First-principles data

Q: What does DFT-PBEsol give for orthorhombic FeGeOS (#19)?
A: The bulk modulus is 75 GPa.

Task: estimate the PET-MAD-S 1.6 (machine-learned potential) result for rhombohedral Zn<sub>2</sub>AgMg<sub>4</sub>Sr (#166).
Answer: bulk modulus 36 GPa

Q: What does PET-MAD-S 1.6 (machine-learned potential) give for monoclinic GaAl<sub>3</sub>InP<sub>3</sub>As<sub>2</sub> (#8)?
A: The bulk modulus is 71 GPa.

Q: What does MACE-MPA-0 (machine-learned potential) give for rhombohedral Ir<sub>3</sub>AlY<sub>2</sub> (#166)?
A: The bulk modulus is 146 GPa.